amorphous In-Ga-Zn oxide (In:Ga:Zn = 2:3:1), O atom (of those within 4 Å) whose 1s level changes most at an O vacancy holding one H (charge +1) | LAK on r2SCAN geometries (remark: such values missed their lab check; a learned potential made the glass; some sites include a lasting rearrangement of the glass) | 3-site mean of the magnitude of C_Q = eQV_zz/h for O-17 bound to 2 In and 2 Ga 2.66 MHz | 5-site mean of the magnitude of C_Q = eQV_zz/h for O-17 bound to 1 In and 2 Ga 5.38 MHz | magnitude of the ¹⁷O quadrupole coupling constant C_Q (e²qQ/h), mean of 4 sites bonded to 1 In, 1 Ga and 1 Zn 4.54 MHz
amorphous 1:4:1 indium-gallium-zinc oxide, O atom (of those within 4 Å) whose 1s level changes most at interstitial H (charge -1) | r2SCAN meta-GGA (remark: such values missed their lab check; a learned potential made the glass; some sites include a lasting rearrangement of the glass; most sites probably have a lower form) | mean magnitude of the ¹⁷O quadrupolar coupling constant C_Q over 32 sites 4.48 MHz | minimum absolute nuclear quadrupole coupling constant C_Q of oxygen-17 among 32 sites 1.78 MHz | greatest magnitude of C_Q = e²qQ/h for ¹⁷O among 32 sites 6.26 MHz | 1σ scatter of absolute ¹⁷O C_Q values over 32 sites 1.19 MHz | 6-site mean of the magnitude of C_Q = eQV_zz/h for O-17 bound to 2 Ga and 1 Zn 5.14 MHz | magnitude of the ¹⁷O quadrupole coupling constant C_Q (e²qQ/h), mean of 4 sites bonded to 3 Ga 5.15 MHz